Calculations on trigonal Au₆Sr₃Ge₂Si (P3̄m1, #164) with r2SCAN yield a volume of 24.8 Å³ per atom.
Calculations on BaLa3 (P4/mmm) with r2SCAN yield a volume of 43.9 Å³ per atom.